Simulation summary

When monoclinic AgAu3I8Rb2 [C2/c] is calculated with r2SCAN+rVV10, the C11 is 25.9 GPa, the C12 is 13.8 GPa, the C13 is 9.6 GPa, the C22 is 26.1 GPa, the C23 is 12.8 GPa and the C33 is 24.3 GPa.
When monoclinic Mo2Na3O6Tb [C2/m] is calculated with r2SCAN+U, the C46 is 4.2 GPa.
When tetragonal Cu4Pd5Pt [P4/mmm] is calculated with r2SCAN meta-GGA, the C11 is 259 GPa, the C12 is 126 GPa, the C13 is 174 GPa, the C33 is 194 GPa, the C44 is 94.7 GPa and the C66 is 47.3 GPa.
When rhombohedral Cs4Se9Sn3Sr [R3] is calculated with r2SCAN+rVV10, the C11 is 32.4 GPa, the C12 is 11.4 GPa, the C13 is 13.5 GPa, the C33 is 42.8 GPa, the C44 is 11.0 GPa and the C14 is -1.1 GPa.
When orthorhombic Al4AuRuY2 [Amm2] is calculated with r2SCAN meta-GGA, the C44 is 38.9 GPa, the C55 is 53.6 GPa and the C66 is 88.2 GPa.
We ran r2SCAN+rVV10 on monoclinic BiKP2Se6 [P21] and found that its C46 is 2.4 GPa.
When monoclinic Ag3In2La4 [C2/m] is calculated with r2SCAN meta-GGA, the C46 is -4.2 GPa.
When rhombohedral InKS2 [R-3m] is calculated with r2SCAN meta-GGA, the C11 is 90.7 GPa, the C12 is 39.7 GPa, the C13 is 27.6 GPa, the C33 is 83.5 GPa, the C44 is 26.8 GPa and the C14 is 4.6 GPa.
We ran r2SCAN meta-GGA on Mg4Rh5Ga [P4/mmm] and found that its C11 is 230 GPa, its C12 is 101 GPa, its C13 is 99.5 GPa, its C33 is 211 GPa, its C44 is 84.0 GPa and its C66 is 83.6 GPa.
When PbCl2-type BaF2 is calculated with r2SCAN meta-GGA, the C44 is 9.5 GPa, the C55 is 26.7 GPa and the C66 is 24.4 GPa.
When rhombohedral Ca3Pd8Sr [R3m] is calculated with r2SCAN meta-GGA, the C11 is 155 GPa, the C12 is 76.3 GPa, the C13 is 70.4 GPa, the C33 is 161 GPa, the C44 is 34.0 GPa and the C14 is -8.5 GPa.
When monoclinic CrO6P2 [C2/c] is calculated with r2SCAN+U (remark: elastically unstable), the C11 is 116 GPa, the C12 is 70.9 GPa, the C13 is 39.4 GPa, the C22 is 99.7 GPa, the C23 is 35.4 GPa and the C33 is 201 GPa.
We ran r2SCAN meta-GGA on rhombohedral CuFe3Sb12 [R-3] and found that its C15 is -1.5 GPa.
When triclinic C7H4O2ClF [P-1] is calculated with r2SCAN+rVV10, the C44 is 15.4 GPa, the C55 is 6.8 GPa, the C66 is 5.3 GPa, the C14 is -0.5 GPa, the C15 is 0.2 GPa and the C16 is -0.9 GPa.
When monoclinic AgO6PtTe [C2/c] is calculated with r2SCAN meta-GGA, the C44 is 19.0 GPa, the C55 is 30.4 GPa, the C66 is 61.6 GPa, the C15 is 17.1 GPa, the C25 is 3.3 GPa and the C35 is 17.9 GPa.
When triclinic Cu2S3SeSnZn [P1] is calculated with r2SCAN meta-GGA, the C44 is 42.9 GPa, the C55 is 43.6 GPa, the C66 is 42.6 GPa, the C14 is 0.1 GPa, the C15 is -0.9 GPa and the C16 is 0.6 GPa.
When orthorhombic AuCaSi3Y [Fmmm] is calculated with r2SCAN meta-GGA, the C44 is 50.4 GPa, the C55 is 69.7 GPa and the C66 is 48.5 GPa.
We ran r2SCAN meta-GGA on SrYMnS4 [P-1] and found that its C45 is -1.6 GPa, its C46 is 7.8 GPa and its C56 is -2.1 GPa.
When monoclinic Mg2MnPd8 [C2/m] is calculated with r2SCAN meta-GGA, the C44 is 77.8 GPa, the C55 is 33.7 GPa, the C66 is 76.7 GPa, the C15 is -20.8 GPa, the C25 is -0.2 GPa and the C35 is 16.0 GPa.
When triclinic C18H16N2 [P-1] is calculated with r2SCAN+rVV10, the C24 is -8.8 GPa, the C25 is 1.4 GPa, the C26 is -1.2 GPa, the C34 is -3.8 GPa, the C35 is -9.1 GPa and the C36 is 2.9 GPa.
We ran r2SCAN meta-GGA on orthorhombic Ba2IrRhSn4 [Amm2] and found that its C11 is 104 GPa, its C12 is 66.8 GPa, its C13 is 38.6 GPa, its C22 is 124 GPa, its C23 is 36.6 GPa and its C33 is 74.4 GPa.
When orthorhombic GaLa4NZn [Cmcm] is calculated with r2SCAN meta-GGA, the C44 is 17.2 GPa, the C55 is 43.1 GPa and the C66 is 17.1 GPa.
When rhombohedral Pd4Zr3 [R-3] is calculated with r2SCAN meta-GGA, the C15 is 6.0 GPa.
When triclinic C16H26B2N2O8 [P1] is calculated with r2SCAN+rVV10, the C44 is 7.3 GPa, the C55 is 22.9 GPa, the C66 is 5.1 GPa, the C14 is -4.9 GPa, the C15 is -7.0 GPa and the C16 is 0.9 GPa.
When kesterite Ag2Se4SiZn is calculated with r2SCAN meta-GGA, the C16 is 0.1 GPa.
We ran r2SCAN+U on orthorhombic CoCu2O3 [Pmmn] and found that its C11 is 338 GPa, its C12 is 110 GPa, its C13 is 102 GPa, its C22 is 156 GPa, its C23 is 65.3 GPa and its C33 is 118 GPa.
When orthorhombic CuSSe2SrY [Cmcm] is calculated with r2SCAN meta-GGA, the C44 is 18.1 GPa, the C55 is 34.7 GPa and the C66 is 43.2 GPa.
We ran r2SCAN meta-GGA on orthorhombic Al2InSc2 [Cmmm] and found that its C44 is 53.8 GPa, its C55 is 82.7 GPa and its C66 is 66.1 GPa.
We ran r2SCAN meta-GGA on tetragonal Mg3Rh4Sn [P4/mmm] and found that its C11 is 265 GPa, its C12 is 76.4 GPa, its C13 is 98.3 GPa, its C33 is 236 GPa, its C44 is 90.8 GPa and its C66 is 68.4 GPa.
When Mg6CrVO8 [P4/mmm] is calculated with r2SCAN+U, the C11 is 298 GPa, the C12 is 90.2 GPa, the C13 is 115 GPa, the C33 is 307 GPa, the C44 is 128 GPa and the C66 is 122 GPa.
When monoclinic As4Hf2Ni4Zr [Pm] is calculated with r2SCAN meta-GGA, the C11 is 224 GPa, the C12 is 99.6 GPa, the C13 is 100 GPa, the C22 is 234 GPa, the C23 is 113 GPa and the C33 is 260 GPa.
We ran r2SCAN+rVV10 on tetragonal La2OSnSr [P4/mmm] and found that its C11 is 133 GPa, its C12 is 44.3 GPa, its C13 is 37.2 GPa, its C33 is 110 GPa, its C44 is 38.3 GPa and its C66 is 31.4 GPa.